Computed values

F on C's site next to Mg on Si's site in 4H-SiC (P63mc) (4H polytype, charge +1, Cs symmetry, atom: the defect's Mg, with 3 C and 1 F as neighbours) was studied in r2SCAN meta-GGA (remark: may depend on the cell's size and k-points), where its Einstein wavenumber ν̃_E in the stiffest direction with the remaining atoms held fixed equals 427 cm-1, its Einstein-oscillator wavenumber ν̃_E for one atom vibrating along its second-stiffest axis in an otherwise rigid lattice equals 406 cm-1 and its lowest principal Einstein frequency of the atom with the rest of the lattice held fixed equals 315 cm-1.